Crystal & Case & Method & Remark & ⁶⁹Ga quadrupole coupling constant [MHz] & Spin density integrated over the atom's Voronoi cell [electrons] \\
\hline
α-gallium nitride & zinc-for-gallium substitution next to a nitrogen vacancy, charge +1, spin 1/2, about Cs symmetry, nucleus: Ga with 3 N at 1.90 Å, with the most spin, mean of 2 alike & r2SCAN on HSE06 geometries & this charge is never the stable one & 73.9 & 0.180 \\